First-principles data

Crystal	Case	Method	Ground-state q_Bader(Te) [e]	Defect-induced change in the Bader charge on tellurium [e]
cadmium(II) telluride	defect pair of a cadmium-site vacancy and a hydrogen interstitial, charge -1, atom: Te with 1 H at 1.67 Å and 3 Cd at 2.91 Å, 1.7 Å from the defect	DFT (r2SCAN)	-0.13	0.47